## film of orthorhombic ZrSi2(001) on tetragonal HfSiO4(110)
r2SCAN+rVV10 with HSE06 band edges results
remark: this method failed a lab check: a barrier's change between two metals on one substrate
Ec − EF at the interface: 1.93 eV
EF − Ev at the interface: 5.36 eV